Relaxed structures from a DFT study of interstitial O near the interface of amorphous La2O3 on amorphous SiO2

They can include metastable forms and reference structures, such as a clean host or a free molecule. Learned potentials proposed many of the starting structures, and made any amorphous part.

A periodic cell (La36O124Si35), relaxed in r2SCAN:
195
Lattice="11 0 0 0 11 0 0 0 26.0342" pbc="T T T"
O 4.753 5.797 0.214
La 4.953 10.504 0.169
La 1.383 0.995 0.333
O 5.8 8.179 0.283
O 0.959 8.254 0.391
O 7.462 10.914 0.62
O 10.018 0.562 0.74
La 8.739 3.114 0.746
O 2.745 3.462 0.679
O 0.157 3.506 0.865
La 10.32 6.487 0.93
O 3.006 10.616 1.084
La 2.835 7.042 1.373
O 6.025 3.17 1.464
O 8.682 5.039 2.182
O 0.949 6.152 2.541
O 9.592 8.256 2.547
La 7.362 8.993 2.466
O 5.366 10.596 2.477
La 6.265 5.259 2.703
O 1.393 1.348 2.773
O 8.665 2.191 2.816
La 2.269 3.862 3.133
O 3.93 5.644 3.124
La 10.19 0.326 3.193
O 2.712 8.388 3.291
La 6.547 1.469 3.428
La 2.987 10.733 3.483
O 6.41 7.423 3.877
La 0.404 7.842 4.105
O 8.073 10.502 4.09
O 6.798 3.871 4.423
La 9.367 4.056 4.391
O 3.518 2.585 4.604
O 0.709 10.117 4.578
O 10.172 1.829 5.005
O 0.841 4.143 4.994
La 4.145 7.343 4.952
O 6.353 1.228 5.747
La 1.372 1.832 5.801
O 9.062 6.033 5.768
O 1.796 7.533 6.019
La 7.807 8.01 6.034
O 3.073 10.811 5.96
La 5.23 3.393 6.132
La 8.723 0.632 6.377
O 4.114 5.547 6.428
O 5.488 8.276 6.713
O 9.534 9.348 6.843
La 1.716 5.355 6.966
La 1.361 9.639 7.071
La 4.995 10.679 7.345
O 8.898 2.852 7.586
O 0.108 0.619 7.656
O 1.757 3.053 7.711
O 6.344 4.566 8.13
La 8.782 5.356 8.092
O 4.939 1.937 8.185
O 7.32 10.95 8.289
O 7.801 7.479 8.405
La 5.182 6.482 8.525
O 0.067 5.598 8.618
O 3.168 9.67 8.669
La 7.147 2.349 9.096
La 10.764 2.521 9.138
O 3.062 5.449 9.104
La 9.137 9.645 9.177
La 3.313 2.999 9.446
O 9.222 1.073 10.16
O 8.684 4.153 10.187
La 1.266 6.058 10.534
O 0.171 8.764 10.546
O 1.2 3.693 10.728
O 2.483 1.214 10.849
La 2.482 9.81 10.863
O 6.103 6.548 11.101
O 3.187 7.53 11.419
O 6.519 2.341 11.484
O 8.357 9.684 11.484
O 4.137 3.755 11.633
La 6.339 8.668 11.803
La 8.035 5.184 12.022
La 8.575 1.09 12.253
O 4.807 10.463 12.265
Si 5.426 3.104 12.403
La 1.984 2.582 12.573
O 10.607 6.235 12.648
La 4.228 6.054 12.747
La 10.218 8.716 12.7
O 0.02 1.447 13.068
O 1.415 9.695 13.131
O 6.066 4.367 13.173
O 1.897 5.049 13.203
O 8.82 3.298 13.285
O 8.114 7.546 13.345
O 4.687 1.979 13.365
Si 4.751 0.36 13.591
Si 0.521 5.612 13.839
O 5.66 7.691 13.95
O 9.535 10.658 14.074
O 3.35 0.126 14.382
O 6.111 0.116 14.497
Si 10.624 0.771 14.497
Si 2.03 10.183 14.522
Si 7.127 7.677 14.632
O 10.704 4.492 14.703
Si 9.436 3.453 14.756
O 0.905 6.838 14.902
O 0.917 0.126 15.277
O 9.96 2.024 15.346
O 3.493 6.342 15.393
O 2.507 8.882 15.373
O 7.407 9.052 15.467
O 8.25 4.01 15.734
O 7.438 6.504 15.699
Si 2.198 7.349 15.725
Si 6.714 10.446 15.861
O 5.605 4.737 16.168
Si 7.209 5.07 16.37
O 7.778 0.409 16.624
Si 4.206 5.421 16.582
O 5.473 10.206 16.876
O 3.075 4.324 16.953
O 2.054 7.313 17.343
O 0.939 2.921 17.711
O 4.458 6.426 17.83
Si 8.263 1.127 17.988
O 7.538 5.126 17.968
O 9.87 1.329 18.076
O 7.525 2.554 18.195
Si 2.349 3.555 18.176
Si 3.306 7.445 18.381
Si 5.178 9.877 18.424
O 3.882 8.931 18.491
O 3.379 2.391 18.608
Si 10.722 2.548 18.719
O 9.718 3.814 18.901
Si 8.096 3.913 18.882
O 6.482 9.139 19.093
O 4.837 0.251 19.217
O 7.869 0.29 19.301
O 1.95 4.55 19.404
Si 3.774 1.329 19.756
O 2.831 6.98 19.829
Si 7.584 9.897 20.025
O 0.357 2.167 20.167
O 2.45 0.551 20.261
O 9.02 9.176 20.293
O 7.575 4.069 20.402
Si 2.523 5.564 20.528
Si 1.097 1.013 21.038
O 4.429 2.208 20.961
O 3.915 4.885 21
O 0.057 10.792 21.108
O 0.336 8.202 21.261
Si 10.263 9.412 21.339
O 6.815 10.185 21.415
Si 4.412 3.586 21.805
O 1.532 5.94 21.767
Si 7.449 3.84 21.987
Si 1.359 7.487 22.304
O 2.891 8.084 22.309
O 8.017 2.379 22.441
O 5.873 3.88 22.403
O 1.593 1.584 22.471
O 8.163 5.034 22.789
O 9.588 9.493 22.794
Si 6.306 10.124 22.917
O 3.438 3.436 23.09
O 4.772 9.675 23.145
Si 3.885 8.367 23.536
O 6.365 0.595 23.596
Si 2.421 2.285 23.678
Si 7.579 1.676 23.848
O 0.844 7.782 23.805
O 7.199 9.074 23.757
O 4.883 7.163 23.938
O 9.031 7.188 23.969
Si 8.783 8.764 23.963
Si 8.368 5.726 24.238
O 8.81 0.845 24.505
O 1.307 3.084 24.58
O 3.343 1.439 24.696
O 0.973 10.36 24.732
O 7.061 2.77 24.882
O 3.054 8.696 24.903
O 6.942 6.008 24.994
Si 1.347 8.853 24.991
O 9.295 4.95 25.255
Si 5.616 6.867 25.387
O 9.192 9.352 25.415
La 4.9 3.506 25.611
O 1.443 5.606 25.808
Si 8.868 10.903 25.869
Si 1.378 4.032 25.968

A periodic cell (La72O249Si70, charge +2), relaxed in HSE06:
391
Lattice="11 11 0 -11 11 0 0 0 26.0342" pbc="T T T"
La 4.94 10.522 0.045
Si 1.391 14.866 0.047
La -6.111 10.436 0.126
O 4.715 5.824 0.245
O -5.354 8.104 0.293
O 5.798 8.193 0.253
O 0.958 19.126 0.327
O 0.969 8.245 0.37
La -9.629 11.942 0.383
O 7.462 10.89 0.536
La 1.313 11.877 0.477
O -3.599 10.781 0.642
O 2.725 3.403 0.716
La -2.265 3.07 0.833
O 10.005 11.492 0.823
La -2.247 13.96 0.793
O 0.154 3.372 0.88
La -0.667 6.51 0.909
O -1.041 11.402 0.882
O 0.124 14.277 0.865
O 2.737 14.348 0.86
La -0.67 17.352 0.874
O -8.034 10.496 1.086
O 3.072 10.621 1.105
La 2.83 17.947 1.296
La 2.815 7.149 1.444
O -5.082 14.178 1.515
O 6.16 14.314 1.521
O -2.279 15.86 2.206
O -2.19 4.963 2.292
La 7.371 9.045 2.311
O 5.481 10.67 2.401
O -1.503 19.038 2.445
O -1.559 8.218 2.529
O -5.693 10.594 2.483
O 0.979 17.051 2.537
O 0.945 6.194 2.58
La -3.792 9 2.553
La -4.715 16.299 2.607
La -4.551 5.346 2.766
O -9.599 12.187 2.886
O -2.484 12.998 2.889
O 4.092 16.675 2.926
O 1.247 11.896 3.028
O 8.606 13.086 2.952
La 2.261 3.977 3.113
O 3.924 5.65 3.128
O 2.98 8.469 3.295
La -0.939 10.992 3.336
La 10.202 11.264 3.278
La -4.645 12.573 3.346
O 2.73 19.22 3.311
La 3.23 10.764 3.441
La 6.322 12.645 3.392
La 2.619 14.898 3.353
La -8.028 10.496 3.452
O 6.38 7.451 3.705
O -4.683 7.458 4.029
La 0.294 18.621 4.035
O 4.001 13.241 4.068
La -0.1 7.395 4.316
La -1.676 14.991 4.346
O 8.226 10.075 4.373
O -3.065 10.18 4.417
O -4.231 15.034 4.396
La -1.619 3.925 4.461
O 6.843 14.963 4.498
O 0.628 20.869 4.553
O -7.554 13.801 4.731
La -6.979 7.114 4.931
La 4.119 7.299 4.896
O 0.83 14.85 4.934
O 0.804 4.134 4.95
O 0.139 9.611 4.982
O -0.929 12.633 5.043
O -0.695 1.735 5.072
O -1.731 6.133 5.604
La 7.773 8.058 5.62
O -4.691 12.487 5.626
O 3.571 15.916 5.633
O -1.737 17.092 5.572
La 1.534 1.808 5.695
O 6.295 12.197 5.739
La 1.169 12.645 5.751
O -7.94 10.765 5.934
O 1.679 7.361 6.001
O 2.931 10.798 6.011
O 1.715 18.364 6.006
La -3.545 8.354 6.132
La -5.738 14.538 6.136
La 5.32 14.475 6.208
La 8.607 11.781 6.373
La -2.616 11.939 6.417
O 4.013 5.594 6.481
O 5.6 8.3 6.563
O -5.751 8.111 6.842
La 1.496 16.181 6.849
La 1.364 9.44 6.925
La 1.323 20.529 6.924
La 1.672 5.232 6.955
La 5.141 10.714 7.327
O -2.243 2.96 7.438
O -2.26 14.084 7.524
O -3.624 10.257 7.588
O 10.471 10.844 7.596
La -6.151 10.48 7.674
O -0.312 10.978 7.695
O 1.458 13.829 7.715
O 1.59 2.844 7.758
O -2.342 19.092 7.758
La -2.321 5.54 7.916
O -4.746 4.859 7.988
La -2.299 16.773 8.043
O -4.649 15.874 8.08
O -2.423 7.806 8.153
O 7.318 11.1 8.248
O 4.916 12.996 8.17
O -5.973 12.985 8.261
La 4.891 6.671 8.518
O -0.02 5.327 8.616
O -8.247 9.912 8.633
O -0.101 16.348 8.6
O 3.37 9.075 8.66
O 2.918 16.392 8.831
La -6.124 6.723 9.019
O 2.953 5.411 9.075
La 7.116 13.477 9.123
La -0.402 2.907 9.219
La -1.693 9.799 9.169
La -3.961 13.866 9.195
La -0.48 13.879 9.168
La 9.219 9.806 9.255
O 4.601 9.264 9.425
La 3.147 13.929 9.351
La -7.769 13.906 9.454
O -5.861 9.112 9.79
O -2.104 12.304 9.997
O -2.393 4.309 10.07
O 7.06 7.132 10.06
O -2.343 15.391 10.144
O 9.155 12.326 10.173
La 1.243 6.054 10.538
La 1.164 17.101 10.487
O 0.299 8.737 10.566
O -0.064 19.452 10.573
O 1.135 14.691 10.706
O 1.185 3.663 10.766
O 2.495 12.135 10.787
O 6.137 6.421 10.948
La -8.069 9.813 10.863
O -8.303 12.198 10.937
La 2.569 9.742 10.957
O -4.861 6.525 11.06
O 3.185 18.241 11.143
O -2.488 9.801 11.424
O 3.13 7.395 11.464
O 8.297 9.847 11.52
O 6.509 13.34 11.462
O -4.46 13.446 11.528
O 4.119 14.74 11.474
La -4.603 8.799 11.648
O -6.863 14.805 11.603
La 6.306 8.775 11.672
La -3.008 5.241 12.014
La -2.879 16.301 12.095
La -2.461 12.145 12.198
La 8.558 12.151 12.288
Si 5.37 14.104 12.31
O -6.054 10.542 12.402
O 4.781 10.452 12.376
Si -5.58 14.2 12.413
La 1.976 13.566 12.508
La 2.032 2.549 12.613
O -0.306 6.262 12.644
La -0.755 8.744 12.693
O -0.357 17.218 12.666
La -0.766 19.725 12.684
La 4.251 17.047 12.771
La 4.136 6.055 12.903
O 0.042 1.496 13.045
O -9.46 9.701 13.023
O 0.011 12.488 13.033
O 1.482 9.727 13.122
O 5.99 15.373 13.085
O -4.954 15.5 13.134
O -2.151 14.362 13.243
O 1.93 16.017 13.204
O -2.182 3.381 13.266
O 1.923 5.011 13.278
O -2.817 7.529 13.316
O 4.604 13.01 13.286
O -2.883 18.567 13.3
O -6.299 13.086 13.405
Si 4.717 11.416 13.65
Si -6.2 11.471 13.69
O -5.309 7.651 13.83
O 5.664 7.69 13.825
Si 0.546 5.623 13.87
Si 0.568 16.597 13.851
O -1.479 10.695 13.994
O 9.558 10.692 14.021
O -7.645 11.199 14.387
O 3.32 11.194 14.449
Si -0.362 0.798 14.458
Si -8.932 10.195 14.452
Si 2.022 10.221 14.547
Si -0.408 11.802 14.453
Si -3.866 7.691 14.554
Si 7.103 7.719 14.568
O -4.879 11.308 14.642
O 6.065 11.269 14.572
Si -1.567 3.494 14.744
O -0.301 4.527 14.718
Si -1.559 14.489 14.732
O -0.263 15.487 14.708
O 0.935 6.845 14.93
O 0.954 17.828 14.898
O -10.074 11.109 15.198
O 0.864 11.137 15.248
O -1.05 2.045 15.296
O -8.467 8.89 15.307
O -3.638 9.101 15.341
O -1.089 13.038 15.304
O 3.505 6.385 15.45
O 2.478 8.916 15.401
O 7.338 9.123 15.357
O 3.523 17.349 15.395
O -2.747 4.054 15.72
O -3.583 6.549 15.674
O -2.748 15.095 15.672
O -3.603 17.574 15.678
Si 2.236 18.368 15.72
Si 2.196 7.383 15.779
Si -4.265 10.47 15.897
Si 6.683 10.496 15.873
O -5.378 15.785 16.198
O 5.629 15.754 16.166
Si -3.774 5.116 16.372
Si -3.771 16.131 16.369
Si 4.219 5.442 16.634
Si 4.226 16.418 16.587
O -3.156 11.34 16.7
O 7.768 11.41 16.657
O -5.498 10.179 16.901
O 5.458 10.195 16.885
O 3.096 4.336 16.983
O 3.101 15.315 16.953
O 2.096 18.357 17.333
O 2.064 7.345 17.39
O 0.951 2.927 17.729
O 0.984 13.878 17.744
O 4.476 17.42 17.83
O 4.464 6.441 17.879
O -3.43 5.151 17.967
Si -2.69 12.122 18.032
Si 8.266 12.147 18.008
O -3.396 16.137 17.959
O -1.127 1.348 18.073
O -1.084 12.315 18.128
Si 2.362 3.55 18.194
O -3.409 13.568 18.17
O 7.541 13.58 18.21
Si 2.388 14.538 18.18
Si 3.314 7.455 18.433
Si -5.795 9.87 18.449
Si 5.19 9.879 18.441
Si 3.335 18.438 18.391
O -7.077 8.913 18.532
O 3.898 8.934 18.544
O -7.617 13.375 18.606
O 3.433 13.393 18.619
Si -0.27 2.555 18.732
Si -0.229 13.535 18.765
O -1.262 3.827 18.91
Si -2.881 3.938 18.893
O -1.226 14.811 18.913
Si -2.845 14.917 18.88
O 6.511 9.148 19.072
O -4.475 9.159 19.103
O -6.162 11.242 19.228
O 4.862 11.25 19.234
O 7.878 11.313 19.323
O 1.972 4.536 19.428
O -3.12 11.338 19.365
O 1.977 15.533 19.398
Si -7.233 12.313 19.757
Si 3.799 12.327 19.771
O 2.861 17.941 19.825
O 2.841 6.963 19.867
Si -3.385 9.917 20.039
Si 7.607 9.901 20.01
O 0.353 2.155 20.18
O 0.389 13.165 20.226
O -1.945 9.204 20.279
O 9.045 9.187 20.254
O -8.561 11.542 20.261
O 2.468 11.552 20.259
O -3.379 4.085 20.423
O -3.355 15.034 20.412
Si 2.526 16.538 20.534
Si 2.525 5.546 20.559
O -6.589 13.191 20.963
O 4.437 13.188 20.991
O 3.895 4.861 21.069
Si -9.904 12.004 21.05
Si 1.138 12.001 21.077
O 3.87 15.838 21.084
O 0.092 10.788 21.16
O 0.359 19.205 21.193
O 0.05 21.793 21.154
O 0.347 8.201 21.254
Si -0.718 9.414 21.342
Si -0.726 20.394 21.313
O 6.84 10.145 21.407
O -4.158 10.163 21.43
O 1.523 16.945 21.748
O 1.53 5.939 21.788
Si -6.579 14.55 21.827
Si 4.418 14.549 21.86
Si -3.539 3.838 22.003
Si -3.523 14.825 21.998
O -8.112 8.12 22.246
Si 1.369 18.498 22.247
Si 1.368 7.492 22.293
O 2.896 8.097 22.301
O -5.104 14.844 22.377
O 5.888 14.885 22.397
O 1.676 12.516 22.519
O -9.386 12.563 22.483
O -2.948 13.396 22.539
O 8.012 13.381 22.483
O -2.829 5.006 22.846
O -1.419 9.457 22.788
O -2.856 16.047 22.808
O -1.402 20.376 22.768
Si -4.675 10.108 22.922
Si 6.362 10.059 22.911
O -6.226 9.711 23.137
O -7.505 14.361 23.147
O 4.817 9.647 23.161
O 3.515 14.332 23.189
Si -7.119 8.392 23.469
Si 3.891 8.361 23.524
O 6.462 11.508 23.625
O -4.591 11.565 23.619
O 7.226 8.962 23.717
Si -8.568 13.234 23.708
O 0.852 18.785 23.747
O -6.095 7.205 23.833
O 0.859 7.8 23.796
O -3.805 9.039 23.762
Si 2.5 13.163 23.758
O 4.847 7.134 23.945
Si -3.422 12.671 23.922
Si 7.602 12.663 23.886
O -1.957 7.152 23.998
Si -2.22 8.726 23.954
Si -2.192 19.692 23.968
O -1.939 18.119 24.125
Si -2.659 5.713 24.286
Si -2.671 16.67 24.287
O 8.888 11.914 24.545
O 1.323 3.049 24.598
O -2.202 11.875 24.654
O 1.398 13.925 24.692
O -7.952 8.685 24.843
O -10.046 10.328 24.798
O 0.978 10.374 24.781
O 3.437 12.332 24.778
O -7.677 12.382 24.751
O 3.062 8.727 24.884
O 7.016 13.7 24.945
O -4.085 6.039 25.011
Si 1.358 8.861 24.976
O -4.005 13.723 24.966
O -4.105 16.976 25.015
Si 1.342 19.813 24.966
Si -5.46 6.848 25.305
O -1.8 15.832 25.306
O -1.784 4.947 25.361
Si 5.584 6.865 25.39
O -1.805 9.314 25.399
O 9.212 9.364 25.378
La -6.149 14.524 25.623
La 4.886 14.475 25.7
Si 8.9 10.901 25.849
O 1.384 5.541 25.892
Si -2.171 10.817 25.936
O 1.404 16.434 25.872
Si 1.355 3.964 26
O 4.602 16.742 26.015

A periodic cell (La72O249Si70, charge +1, net moment 1 μB), relaxed in HSE06:
391
Lattice="11 11 0 -11 11 0 0 0 26.0342" pbc="T T T"
La -6.144 10.449 0.124
La 4.935 10.525 0.055
Si 1.379 14.865 0.057
O 4.723 5.818 0.254
O -5.377 8.11 0.273
O 5.791 8.193 0.255
O 0.959 19.131 0.313
O 0.959 8.239 0.371
La -9.648 11.941 0.396
O 7.454 10.878 0.533
La 1.303 11.875 0.496
O -3.618 10.793 0.631
O 2.715 3.397 0.728
O 9.994 11.487 0.829
La -2.26 13.972 0.802
La -2.278 3.065 0.851
O 0.143 3.37 0.864
La -0.674 6.495 0.908
O -1.055 11.399 0.884
O 0.115 14.265 0.87
O 2.726 14.349 0.867
La -0.681 17.37 0.878
O -8.069 10.474 1.084
O 3.071 10.635 1.109
La 2.818 17.95 1.308
La 2.813 7.149 1.452
O -5.074 14.168 1.528
O 6.162 14.33 1.523
O -2.29 15.877 2.207
O -2.184 4.939 2.311
La 7.353 9.04 2.326
O 5.484 10.665 2.401
O -1.506 19.058 2.439
O -1.617 8.162 2.495
La -3.819 8.993 2.517
O -5.724 10.606 2.463
O 0.957 17.061 2.543
O 0.947 6.183 2.568
La -4.726 16.29 2.635
La -4.538 5.354 2.792
O -9.614 12.18 2.892
O -2.476 13.02 2.888
O 4.091 16.672 2.916
O 1.237 11.875 3.037
O 8.595 13.07 2.962
La 2.232 3.989 3.13
O 3.911 5.649 3.14
O 3.001 8.477 3.279
La -0.96 10.99 3.345
La 10.19 11.242 3.29
O 2.736 19.21 3.32
La -4.618 12.533 3.375
La 6.312 12.643 3.405
La 2.616 14.901 3.372
La -8.045 10.481 3.454
La 3.234 10.77 3.46
O 6.372 7.446 3.724
O -4.697 7.471 4.026
O 3.992 13.237 4.076
La 0.257 18.597 4.066
La -0.155 7.347 4.317
O -3.128 10.243 4.335
O 8.216 10.055 4.39
O -4.225 15.04 4.42
La -1.67 14.997 4.353
La -1.65 3.889 4.5
O 6.815 14.971 4.506
O 0.617 20.848 4.555
O -7.596 13.848 4.781
O 0.753 4.143 4.947
La -6.983 7.1 4.937
La 4.095 7.31 4.915
O 0.816 14.853 4.936
O -0.001 9.543 4.972
O -0.94 12.635 5.044
O -0.71 1.709 5.081
O -1.703 17.126 5.546
O -1.802 6.132 5.604
La 7.761 8.051 5.643
O -4.699 12.497 5.649
O 3.553 15.898 5.619
La 1.515 1.799 5.709
O 6.33 12.259 5.724
La 1.158 12.635 5.772
O 1.659 7.332 5.943
O -7.948 10.77 5.927
O 2.864 10.782 5.972
O 1.718 18.36 6.011
La -3.546 8.365 6.11
La 5.297 14.417 6.213
La -5.745 14.557 6.152
La 8.565 11.758 6.375
La -2.604 11.964 6.446
O 4.01 5.611 6.492
O 5.585 8.304 6.603
O -5.743 8.103 6.838
La 1.678 5.231 6.946
La 1.326 9.414 6.923
La 1.488 16.179 6.854
La 1.322 20.524 6.929
O -2.246 2.965 7.426
La 5.081 10.569 7.541
O -2.26 14.11 7.516
O -3.63 10.257 7.565
O 10.492 10.85 7.6
La -6.146 10.487 7.671
O -0.349 11.022 7.677
O 1.462 13.838 7.716
O 1.583 2.845 7.76
O -2.328 19.097 7.763
La -2.345 5.538 7.917
O -4.767 4.819 8.014
O -2.45 7.806 8.14
O -4.644 15.905 8.105
La -2.305 16.777 8.081
O 4.911 12.947 8.202
O 7.317 11.085 8.263
O -5.98 12.995 8.265
O 3.109 9.163 8.532
O -0.031 5.334 8.59
La 4.861 6.724 8.57
O -8.237 9.913 8.626
O -0.101 16.352 8.61
O 2.92 16.408 8.825
La -6.118 6.719 9.018
O 2.942 5.417 9.068
La 7.106 13.468 9.116
La -0.411 2.916 9.207
La -1.695 9.792 9.159
La -3.968 13.882 9.197
La -0.479 13.878 9.176
La 9.241 9.818 9.258
La 3.158 13.933 9.349
La -7.777 13.915 9.453
O 4.983 9.173 9.644
O -5.854 9.116 9.785
O -2.121 12.296 9.97
O -2.388 4.314 10.071
O 9.161 12.332 10.168
O -2.32 15.348 10.151
O -3.728 18.025 10.194
La 1.225 6.079 10.517
O 0.265 8.689 10.541
La 1.174 17.105 10.487
O -0.009 19.463 10.568
O 1.148 14.682 10.703
O 1.176 3.671 10.763
O 2.536 12.134 10.772
O 6.155 6.407 10.91
La 2.684 9.714 10.867
La -8.081 9.809 10.858
O -8.31 12.199 10.932
O -4.849 6.527 11.058
O 3.202 18.242 11.146
O 3.136 7.359 11.433
O -2.489 9.805 11.405
O 8.358 9.855 11.52
O 6.521 13.338 11.464
O -4.471 13.431 11.523
O 4.137 14.747 11.47
La -4.6 8.802 11.643
La 6.305 8.799 11.591
O -6.861 14.803 11.599
La -2.995 5.243 12.013
La -2.89 16.325 12.079
La -2.461 12.153 12.177
La 8.57 12.144 12.284
Si 5.382 14.106 12.308
O -6.069 10.531 12.405
O 4.785 10.456 12.4
Si -5.583 14.192 12.412
La 1.994 13.541 12.495
La 2.026 2.557 12.603
O -0.29 6.259 12.644
O -0.323 17.217 12.648
La -0.724 8.752 12.658
La -0.761 19.725 12.679
La 4.262 17.043 12.768
La 4.152 6.054 12.898
O -9.449 9.706 13.031
O 0.007 12.495 13.012
O 0.046 1.493 13.053
O 1.515 9.735 13.075
O 6.006 15.374 13.086
O -4.955 15.486 13.139
O -2.158 14.363 13.232
O 1.949 16 13.212
O -2.172 3.38 13.27
O 1.937 5.003 13.297
O -2.799 7.533 13.309
O 4.61 13.021 13.288
O -2.824 18.539 13.341
O -6.306 13.079 13.402
Si 4.718 11.427 13.661
Si -6.203 11.465 13.69
O -5.293 7.645 13.832
O 5.689 7.672 13.792
Si 0.582 16.589 13.841
Si 0.558 5.622 13.872
O -1.489 10.705 13.97
O 9.563 10.691 14.036
O -7.635 11.193 14.41
Si -0.412 11.805 14.429
Si -0.357 0.795 14.467
Si -3.846 7.69 14.547
Si -8.926 10.195 14.461
Si 2.028 10.223 14.509
O 3.316 11.216 14.456
Si 7.114 7.718 14.556
O -4.874 11.302 14.633
O 6.061 11.298 14.595
Si -1.556 3.494 14.746
O -0.295 4.532 14.723
Si -1.562 14.493 14.716
O -0.266 15.491 14.697
O 0.943 6.846 14.932
O 0.966 17.818 14.895
O -10.068 11.109 15.21
O 0.856 11.125 15.213
O -1.038 2.048 15.306
O -8.466 8.887 15.317
O -3.625 9.099 15.341
O 7.326 9.13 15.344
O -1.085 13.042 15.29
O 2.484 8.921 15.374
O 3.535 17.35 15.396
O 3.517 6.393 15.45
O -2.736 4.049 15.727
O -3.561 6.548 15.67
O -2.745 15.106 15.664
O -3.628 17.588 15.698
Si 2.242 18.363 15.718
Si 2.206 7.393 15.769
Si -4.253 10.47 15.886
Si 6.68 10.499 15.874
O -5.379 15.775 16.205
O 5.644 15.758 16.166
Si -3.759 5.118 16.37
Si -3.772 16.136 16.366
Si 4.221 5.443 16.632
Si 4.239 16.421 16.585
O -3.144 11.345 16.683
O 7.77 11.4 16.67
O -5.481 10.18 16.899
O 5.457 10.194 16.889
O 3.089 4.343 16.98
O 3.118 15.315 16.956
O 2.103 18.347 17.333
O 2.071 7.362 17.381
O 0.951 2.92 17.733
O 0.997 13.877 17.74
O 4.49 17.422 17.829
O 4.462 6.436 17.883
O -3.42 5.154 17.969
Si -2.678 12.124 18.015
Si 8.265 12.146 18.015
O -3.392 16.137 17.956
O -1.127 1.343 18.087
O -1.073 12.316 18.118
Si 2.36 3.552 18.19
O -3.398 13.568 18.161
O 7.544 13.582 18.209
Si 2.398 14.54 18.179
Si 3.315 7.455 18.432
Si -5.789 9.872 18.444
Si 5.191 9.879 18.443
Si 3.345 18.438 18.387
O -7.072 8.915 18.523
O 3.902 8.931 18.556
O -7.612 13.382 18.602
O 3.439 13.396 18.628
Si -0.268 2.551 18.74
Si -0.22 13.536 18.757
O -1.258 3.825 18.917
Si -2.878 3.939 18.894
O -1.215 14.814 18.9
Si -2.835 14.918 18.871
O -4.476 9.159 19.111
O 6.515 9.15 19.071
O -6.159 11.245 19.219
O 4.861 11.248 19.24
O -3.111 11.335 19.345
O 7.869 11.324 19.336
O 1.965 4.536 19.425
O 1.979 15.539 19.392
Si -7.23 12.316 19.75
Si 3.799 12.326 19.778
O 2.875 17.942 19.823
O 2.834 6.959 19.863
Si -3.38 9.925 20.035
Si 7.603 9.905 20.012
O 0.357 2.155 20.189
O 9.044 9.195 20.248
O -8.559 11.543 20.249
O 0.391 13.167 20.221
O -1.942 9.207 20.277
O 2.466 11.553 20.264
O -3.379 4.081 20.425
O -3.338 15.033 20.406
Si 2.531 16.541 20.53
Si 2.514 5.545 20.559
O -6.588 13.189 20.959
O 4.436 13.183 21.001
O 3.877 4.854 21.079
Si -9.896 12.001 21.052
Si 1.136 12.006 21.081
O 3.87 15.833 21.08
O 0.087 10.794 21.164
O 0.347 19.2 21.183
O 0.059 21.789 21.152
O 0.348 8.207 21.252
Si -0.719 9.417 21.344
Si -0.728 20.396 21.309
O 6.834 10.136 21.409
O -4.144 10.195 21.424
O 1.527 16.95 21.742
O 1.516 5.94 21.784
Si -6.578 14.545 21.829
Si 4.414 14.547 21.865
Si -3.542 3.837 22.005
Si -3.517 14.828 21.991
O -8.123 8.14 22.225
Si 1.365 18.505 22.237
Si 1.363 7.493 22.295
O 2.893 8.088 22.304
O -5.1 14.854 22.355
O 5.885 14.887 22.396
O -9.368 12.55 22.484
O 1.671 12.523 22.522
O -2.949 13.398 22.535
O 8.007 13.381 22.489
O -2.833 5.009 22.844
O -1.423 9.452 22.788
O -2.853 16.048 22.804
O -1.408 20.384 22.762
Si -4.678 10.125 22.911
Si 6.356 10.055 22.914
O -6.231 9.728 23.099
O 4.812 9.641 23.161
O -7.486 14.339 23.157
O 3.507 14.337 23.191
Si -7.126 8.414 23.445
Si 3.884 8.357 23.531
O 6.455 11.505 23.622
O -4.598 11.577 23.617
O -3.815 9.046 23.746
O 7.224 8.961 23.718
Si -8.555 13.216 23.716
O 0.851 18.794 23.737
O -6.105 7.224 23.807
O 0.85 7.803 23.795
Si 2.494 13.168 23.765
Si -3.427 12.681 23.921
Si 7.593 12.662 23.892
O 4.838 7.13 23.952
O -1.978 7.154 24.005
Si -2.234 8.729 23.953
Si -2.193 19.694 23.963
O -1.935 18.121 24.108
Si -2.682 5.715 24.288
Si -2.668 16.674 24.283
O 8.879 11.91 24.548
O 1.334 3.035 24.597
O -2.208 11.883 24.651
O 1.391 13.93 24.697
O -7.956 8.714 24.819
O -10.061 10.338 24.79
O 0.97 10.374 24.787
O 3.433 12.337 24.779
O -7.672 12.362 24.764
O 3.053 8.727 24.886
O 7.001 13.694 24.949
O -4.118 6.036 24.994
Si 1.349 8.861 24.98
O -4.011 13.739 24.957
O -4.101 16.988 25.008
Si 1.339 19.826 24.956
Si -5.489 6.856 25.284
O -1.799 15.841 25.304
O -1.816 4.948 25.368
Si 5.583 6.863 25.395
O -1.823 9.322 25.395
O 9.213 9.362 25.373
La -6.151 14.517 25.655
La 4.877 14.486 25.719
O 1.386 5.533 25.873
Si -2.185 10.826 25.934
Si 8.892 10.896 25.852
O 1.385 16.432 25.885
Si 1.355 3.959 25.997
O 4.56 16.755 25.979
